DFT results

HSE06 run on NaSi2BO6 (C2) finished: theoretical E_gap = 7.37 eV
r2SCAN run on EuZnH4 (I4_1/a) finished: theoretical E_gap = 0.30 eV
r2SCAN run on Rb3CdAsBr2 (R3m) finished: magnetization M = 0.00 μB per atom
r2SCAN run on KMnRhS3 (R-3m) finished: magnetization M = 0.00 μB per atom
r2SCAN run on MnGeTe2 (R-3m) finished: formation energy per atom = -0.24 eV/atom
r2SCAN run on Li4Sc2MgB2 (P-6m2) finished: compression modulus = 36 GPa
PBE run on NdAgPb (P6_3mc) finished: V/N = 26.8 A^3/atom
r2SCAN run on NpNi4Cd (F-43m) finished: average binding energy of interstitial H = 0.11 eV/atom, relative volume change on filling with hydrogen = 6.0 %, moles of H atoms taken up per mole of host formula units = 1, energy above competing phases after full H insertion = 38 meV per atom, average binding energy of inserted H = 0.11 eV